{"compound": "Ru growth on Ru(10-15) by thermal ALD, half-cycle A: RuO4, half-cycle B: NH3", "system": "doses: 10 Pa for 2 s then 100 Pa for 10 s, with 5 s purges", "method": "a mean-field microkinetic model on rev-vdW-DF2 (worse than guessing on published processes)", "remark": "this model missed its lab check; every site acts as a step edge in the model; no growth of Ru; that may be false, as this functional puts deposition too far uphill", "net areal density of Ru atoms added per cycle at 100 °C [atoms/nm²]": 0.00}